crystal	space group	case	theory	remark	computed band gap [eV]
Mo<sub>2</sub>ZnO<sub>4</sub> (molybdenum zinc oxide)	Fd-3m	ε_[110] = -1.5%, uniaxial	DFT-HSE06	-	0.0
CClN	I4mm	-	BLYP+D3	doubtful: it relaxed to a cell whose proportions differ from the given one's by over 8%	4.9